First-principles data

crystal & symmetry & case & method & remark & result \\
\hline
the gas-phase dissociation MnOBr2⁺ (rearranged) → MnOBr⁺ (rearranged) + Br & - & - & ωB97M-V//ωB97X-D3(BJ) & not checked against measurements & E$_{diss}$ at 0 K 1.81 eV \\
the gas-phase dissociation SiMe2F → SiMeF + CH3 & - & - & CCSD(T)//ωB97X-D3(BJ) & not checked against measurements & bond dissociation energy at 0 K 2.30 eV \\
amorphous mixed oxide of indium, gallium and zinc in the atomic proportions 3:2:1 & - & O atom (bonded to 1 In, 1 Ga and 1 Zn at 1.80 to 2.11 Å) (the higher in coupling of 2 such), pristine, quenched model 2 & r2SCAN with semicore states & such values missed their lab check; a learned potential made the glass & ¹⁷O QCC (C_Q) 4.70 MHz \\
zinc blende Al$_{0.67}$Sc$_{0.33}$N doped with 8.33% Gd on the cation sites & - & cell and ions relaxed to zero stress, single Al$_{28}$Sc$_{16}$Gd$_{4}$N$_{48}$ SQS cell & PBEsol & not checked against measurements & ΔE vs. wurtzite (B4) 123.7 meV per formula unit \\
additional molybdenum atom in the amorphous TiO$_{2}$ matrix & - & mean over the most stable site of each cell & HSE06 on r2SCAN geometries & not checked against measurements; a learned potential made the glass & (+6/+5) transition level above the valence band 2.64 eV \\
(Li, B)-codoped w-ZnO with Li on 8.33% and B on 8.33% of cation sites & - & cell and ions relaxed to zero stress, single Zn$_{40}$Li$_{4}$B$_{4}$O$_{48}$ SQS cell & r2SCAN+rVV10 & not checked against measurements & thickness-mode electromechanical coupling coefficient kt² 11.9 % \\
the aqueous oxidation of the Si-Si bond of SiH2F-SiH3 (a cluster model of silicon) by HO2⁻ & - & 3 further explicit waters, etchant at 1 mol/L, multistep oxidation & ωB97M-V/SMD//B3LYP-D4 & this method missed its lab check; no saddle was found, so a constrained structure stands in for it; in ωB97M-V/SMD it lies below a neighboring minimum, so is no barrier from that side & free energy of the Si–O bond-forming transition state TS1 relative to the isolated reactants at 25 °C 12.4 kJ/mol \\
α-Al2O3 & R-3c & Au on Al's site, charge -2, Au relaxed off the site, no free-carrier scattering, 1e20 defects/cm³, averaged over directions & PBEsol (partly with r2SCAN force constants) + T-matrix and Boltzmann transport & the same calculation in r2SCAN missed its lab check on dopants that give free carriers; the defect's scattering is probably a little low & lattice thermal conductivity at room temperature with a boundary scattering length of 20 nm 9.96 W m⁻¹ K⁻¹; lattice thermal conductivity at room temperature with a boundary scattering length of 100 nm 14.9 W m⁻¹ K⁻¹; lattice thermal conductivity at room temperature with a boundary scattering length of 1000 nm 19.7 W m⁻¹ K⁻¹ \\
4H-silicon carbide & - & Sb dopant on a C site, 4H polytype, C(h) site, neutral charge state, 1 unpaired electron, defect concentration 1×10²⁰ cm⁻³, directionally averaged & HSE06 (partly with r2SCAN force constants) + T-matrix and Boltzmann transport & the same calculation in r2SCAN missed its lab check; leaves out scattering by the defect's spin or reorientation; from a small supercell, whose images affect the defect strongly & lattice thermal conductivity (LTC) at T = 200 K 215 W m⁻¹ K⁻¹; lattice thermal conductivity (LTC) at T = 400 K 118 W m⁻¹ K⁻¹; lattice thermal conductivity (LTC) at T = 600 K 85.5 W m⁻¹ K⁻¹ \\
gaseous Mo4F20 in the saturated vapor over solid Mo4F20 & - & molecular solid, space group: C2/m, formula units per primitive cell: 1 & r2SCAN-D4//rev-vdW-DF2 & the same calculation in rev-vdW-DF2 missed its lab check on differences between like compounds; melting and decomposition are ignored; the crystal's vibrations may need more k-points; a very soft mode may overstate the entropy and pressure & mole fraction x at the 1 Torr vapor-pressure temperature 1 \\
N out-diffusion at the Mo(110) surface & - & 1.8 nitrogen atoms per square nanometer, reaching the best surface site from the best buried site no deeper than 2.15 Å & r2SCAN+rVV10 + harmonic transition-state theory on rescaled rev-vdW-DF2 geometries and vibrations & - & log10 of the rate coefficient in 1/s at 200 °C 9.0; log10 of the rate coefficient in 1/s at 300 °C 9.7; log10 of the rate coefficient in 1/s at 400 °C 10.2 \\
dissociative (e,2e) reaction of gas-phase PdO yielding Pd⁺ and atomic O & - & - & CCSD(T)//ωB97X-D3(BJ) & not checked against measurements; includes a large, rough spin-orbit shift & minimum energy thermochemically required for the reaction at 0 K 10.54 eV \\
amorphous mixed oxide of indium, gallium and zinc in the atomic proportions 10:1:1 & - & O atom (bonded to 3 In and 1 Ga; 2.89 Å from the defect) at interstitial H (charge -1; as a hydroxyl; nearest metals Ga at 2.4 Å, In at 2.8 Å, In at 3.0 Å, In at 3.1 Å and In at 3.1 Å) & HSE06 on r2SCAN geometries & such values missed their lab check; a learned potential made the glass; metals trap two of the electrons, and in HSE06 such forms are almost never as stable as charge +1; includes a lasting rearrangement of the glass & ¹⁷O QCC (C_Q) -2.86 MHz \\
ordered In$_{0.125}$Al$_{0.875}$N & #8 & Ge dopant on an Al site, ordered alloy, Wyckoff position 4b, coordinated by 4 N at an average distance of 1.89 Å & r2SCAN & - & number of unpaired electrons (q = +1) 0.0; number of unpaired electrons (q = 0) 1 \\
short-circuited Cr/BaTiO$_{3}$/Cr heterostructure (tetragonal P4mm film, all layers (001)-oriented) & - & 16 cation planes thick, ending in TiO2 below and BaO above, bcc Cr strained to fit the film, single domain, polarized away from the top interface, planes counted from the interface that the polarization points away from & r2SCAN+rVV10 & not checked against measurements; an interface reacted & out-of-plane polar cation–anion displacement in cation layer 7 0.14 angstrom; out-of-plane polar cation–anion displacement in cation layer 8 0.15 angstrom; out-of-plane polar cation–anion displacement in cation layer 9 0.14 angstrom; out-of-plane polar cation–anion displacement in cation layer 10 0.15 angstrom; out-of-plane polar cation–anion displacement in cation layer 11 0.13 angstrom; out-of-plane polar cation–anion displacement in cation layer 12 0.14 angstrom \\
HfO$_{2}$($\bar{1}$11) (monoclinic, clean surface) & - & C atom (in C4H10N; bonded to N and 3 C) of reacted SiH2(NHtBu)2 (split into C4H12NSi (on Hf and O) and C4H10N (on Hf)), adsorbed at a surface density of 0.76 × 10¹⁴ per cm² & r2SCAN ΔSCF on r2SCAN+rVV10 geometries & its lab check passed, but had no case like this; other products may be lower & C 1s binding energy (referenced to the vacuum level of the adsorbate-free surface, calibrated to one measured line) 290.88 eV \\
otherwise hydrogen-terminated Si(001) 2x1 surface with non-rebonded SB-type steps & - & reaction CH3* + H* → CH4(g) (recombinative desorption) at two neighbouring atoms of a step's edge (Ge-CH3 and Ge-H), 4.73 nm² surface cell & HSE06-D3(BJ)//r2SCAN+rVV10 & r2SCAN+rVV10 missed its lab check on barriers; a spin crossing wasn't calculated; a state with two lone dangling bonds may have a lower, spin-polarized form & reaction barrier 2.57 eV \\
amorphous In-Ga-Zn oxide (In:Ga:Zn = 1:1:2) & - & Ga atom (with a share of the trapped electrons; neighbours O at 1.89, 1.92 and 1.93 Å; nearest metal Ga at 2.47 Å; 1.39 Å from the defect) at an O vacancy (charge 0; the missing O was bonded to 2 Ga and 1 Zn; nearest metals Ga at 1.4 Å, Ga at 1.4 Å, Zn at 2.1 Å, In at 3.1 Å and Zn at 3.2 Å) & LAK on r2SCAN geometries & such values missed their lab check; a learned potential made the glass & C_Q(⁷¹Ga) 18.7 MHz; asymmetry η$_{Q}$ of the quadrupole coupling tensor 0.70 \\
layer of PF$_{3}$ adsorbed on the molybdenum/silicon-terminated (110) face of tetragonal-phase MoSi$_{2}$ & - & surface cell area 1.25 nm² & harmonic free energies on rev-vdW-DF2 & not checked against measurements; rough, and ignores reactions & equilibrium coverage at 300 °C and 10 Pa PF$_{3}$ 4.8 per nm²; equilibrium coverage at 400 °C and 10 Pa PF$_{3}$ 3.2 per nm² \\
Ti(NH$_{3}$)Cl$_{4}$* fragmentation step giving TiCl$_{4}$* + NH$_{3}$* on a TiN(100) slab with an N/Ti mixed termination & - & - & harmonic transition-state theory on rev-vdW-DF2 & this method missed its lab check on barriers; only an estimate, as no saddle converged & lg(k$_{fwd}$/s⁻¹) at 200 °C 5.4; lg(k$_{fwd}$/s⁻¹) at 300 °C 7.0; lg(k$_{fwd}$/s⁻¹) at 400 °C 8.1 \\
bare Ru(0001) slab & - & bis(ethylcyclopentadienyl)ruthenium adsorbed on a full inhibitor layer of acetic acid (bound by AcOH → C2H3O2* + ½ H2; 7.6 per nm²), less one molecule per cell,, 1.57 nm² supercell & rev-vdW-DF2//r2SCAN+rVV10 & not checked against measurements & E$_{ads}$ of the molecule (negative = bound) -0.53 eV \\
gas-phase reaction ZnCl(NMe2) → Zn(NMe2) + Cl & - & - & PBE0-D3(BJ) & - & Zn-Cl internuclear distance to the outgoing ligand in the undissociated reactant 2.073 angstrom; sum of Wiberg-Mayer bond orders to the leaving ligand 0.49; relaxed force constant of the cleaved bond, before cleavage 261 N/m; net Bader charge on the leaving group in the reactant -0.58 e; unrelaxed electronic dissociation energy 452 kJ/mol \\
hydrogen interstitial defect in amorphous In-Ga-Zn oxide of metal composition In:Ga:Zn = 1:3:2 & - & mean of O bonded to 1 In and 2 Zn & r2SCAN & a learned potential made the glass; not checked against measurements & relative site energy versus the average O site (q = +1) -0.47 eV \\
amorphous mixed oxide of indium, gallium and zinc in the atomic proportions 2:1:2 & - & O atom (bonded to 2 In and 2 Zn; 2.91 Å from the defect) at an O vacancy (charge +2; the missing O was bonded to 3 In; nearest metals In at 2.5 Å, In at 2.5 Å, In at 2.5 Å, In at 3.3 Å and Zn at 3.4 Å) & LAK on r2SCAN geometries & such values missed their lab check; a learned potential made the glass; includes a lasting rearrangement of the glass & ¹⁷O QCC (C_Q) -1.58 MHz \\